r2SCAN+rVV10 run on Tl2PdBr4 [P4/mmm, no. 123], (100) surface finished: adsorption energy of CO calculated with this run's functional = -0.178 eV, intramolecular bond distance in adsorbed CO = 1.126 Å
r2SCAN+rVV10 run on cubic perovskite CsCdBr3 [Pm-3m, no. 221], (211) surface finished: adsorption energy of CO calculated with this run's functional = -0.216 eV
r2SCAN+rVV10 run on Cs4InI5 [R-3m, no. 166], (11-20) surface finished: adsorption energy of CO calculated with this run's functional = -0.195 eV
r2SCAN+rVV10 run on Li2PdBr4 [Cmce, no. 64], (010) surface finished: adsorption energy of CO calculated with this run's functional = -0.308 eV, intramolecular bond distance in adsorbed CO = 1.124 Å
r2SCAN+rVV10 run on CsSn2Br5 [I4/mcm, no. 140], (110) surface finished: adsorption energy of CO calculated with this run's functional = -0.236 eV, intramolecular bond distance in adsorbed CO = 1.125 Å
r2SCAN+rVV10 run on InI [Cmcm, no. 63], (010) surface finished: adsorption energy of CO calculated with this run's functional = -0.116 eV, intramolecular bond distance in adsorbed CO = 1.129 Å